Simulation summary

crystal & space group & case & functional & volume per atom [Å³ per atom] \\
\hline
Ti3Ru2Cu & I4/mmm & I4/mmm order with 56% unlike pairs & r2SCAN & 14 \\